Simulation summary

| Crystal | Case | Method | Remark | Result |
|---|---|---|---|---|
| alpha-quartz SiO2 | Sn incorporated on the Si sublattice adjacent to interstitial Cu, charge +2, spin 1/2, about C1 symmetry, nucleus: Cu with 4 O at 1.87 to 2.22 Å, part of the defect and with the most spin | PBEsol on HSE06 geometries | not checked against measurements | e²Qq/h for ⁶³Cu -51.7 MHz |
| reaction 9 Cu(hfac)(vtms)(g) + 67 [Al(CH3)2Cl]2(g) + 117/2 H2(g) → Cu9Al4(s) + 63 AlH(CH3)2(g) + 67 Al(CH3)Cl2(g) + 9 vtms(g) + 18 C2H2(g) + 18 CO(g) + 66 CH3(g) + 54 HF(g) | hfac: hexafluoroacetylacetonate, vtms: vinyltrimethylsilane, SiC5H12 | ωB97M(2) with measured sublimation enthalpies and rev-vdW-DF2's formation energy of the solid | the same calculation in ωB97M-V missed its lab check | ΔH_r at 298 K 265.85 eV |